SrAu10Zn2 (#69)
functional: DFT-r2SCAN
reflectivity (450 nm): 58 %
reflectivity (550 nm): 73 %
reflectivity (633 nm): 77 %
reflectivity (650 nm): 77 %